First-principles data

alpha-Al2O3, pair made of a chlorine-for-oxygen substitution and a fluorine-for-oxygen substitution, charge +1, spin 1/2, about C1 symmetry, nucleus: O with 4 Al at 1.83 to 2.04 Å, 2.04 Å from the atom with the most spin by r2SCAN on HSE06 geometries (remark: this charge is never the stable one) -> ¹⁷O NQCC 3.04 MHz, Voronoi atomic spin population ρ 0.085 electrons
monoclinic HfO2 [P21/c], S on O's site next to a vacancy of Hf, charge -1, spin 1/2, on the O site with 3 Hf at a mean 2.08 Å, about C1 symmetry, nucleus: O with 1 S at 1.61 Å and 2 Hf at 2.12 to 2.32 Å, 1.61 Å from the atom with the most spin by r2SCAN on HSE06 geometries (remark: this charge is never the stable one) -> ¹⁷O NQCC -9.42 MHz, Voronoi atomic spin population ρ 0.099 electrons
monoclinic ZrO2 [P2_1/c, No. 14], pair made of a carbon-for-oxygen substitution and a fluorine-for-oxygen substitution, charge 0, spin 1/2, on the O site with 4 Zr at a mean 2.21 Å and the O site with 3 Zr at a mean 2.09 Å, about C1 symmetry, nucleus: O with 4 Zr at 2.14 to 2.30 Å, 2.75 Å from the atom with the most spin by hybrid DFT (HSE06) (remark: this charge is never the stable one; the sign means little, as η is near 1) -> ¹⁷O NQCC -0.66 MHz, asymmetry parameter η 1
low quartz (SiO2), pair made of a germanium-for-silicon substitution and a magnesium-for-silicon substitution, charge -1, spin 1/2, about C1 symmetry, nucleus: O with 2 Si at 1.61 to 1.63 Å, 5.01 Å from the atom with the most spin by r2SCAN on HSE06 geometries (remark: HSE06, which gave the structure, may spread the hole too far) -> ¹⁷O NQCC -5.02 MHz, Voronoi atomic spin population ρ 0.035 electrons